Calculated properties

Task: estimate the DFT-r2SCAN result for Sr3OsO6 (space group P2_1/c).
Answer: first-step CO2 uptake by mass 4.0 %